a freestanding (010)-oriented monoclinic HfO₂ (P21/c) thin film with a thickness of 6 cation layers (4 H₂O(ads) per side per cell, cell area 26 Å²) was studied in r2SCAN+rVV10 (remark: the same calculation in HSE06 missed its lab check; some molecules are loosely bound and turn easily; sensitive to the arrangement of H; the k-mesh can miss a band edge), where its depth of the bulk valence band maximum below the average of the two surface vacuum levels equals 5.62 eV.
a free-standing (110) film of 7 cation layers cut from polar orthorhombic (Pca21) Hf0.5Zr0.5O2 (polar axis c, Hf and Zr in alternate planes, bare) was studied in r2SCAN+rVV10 (remark: not checked against measurements; the k-mesh can miss a band edge), where its higher of the two faces' vacuum levels minus the valence band edge energy equals 5.54 eV, its ionization energy of the surface with the lower vacuum level equals 5.40 eV, its higher-vacuum-level-side electron affinity equals 1.96 eV, its electron affinity relative to the lower of the film's two vacuum levels equals 1.82 eV and its calculated bandgap (counting any surface states) equals 3.58 eV.
Within one-shot HSE06 on r2SCAN+rVV10 orbitals and geometries, a free-standing (111) film of 5 cation layers cut from monoclinic (P21/c) ZrO2 (2×1 cell, bare) (remark: this method missed its lab check; the k-mesh can miss a band edge) is found to have a depth of the bulk valence band maximum below the average of the two surface vacuum levels of 7.93 eV.